Simulation summary

- CoMgMn₄Ni₄ (R3̄m): DFT (r2SCAN) ρ 7.19 g cm⁻³, ΔE vs. competing phases -18 meV atom⁻¹, cohesive energy of the solid 4.06 eV per atom, density of states at the Fermi energy 0.14 per eV per atom
- YGa (I41/amd): DFT (r2SCAN) ρ 5.53 g cm⁻³, ΔE vs. competing phases 5 meV atom⁻¹, cohesive energy of the solid 4.24 eV per atom, density of states at the Fermi energy 0.51 per eV per atom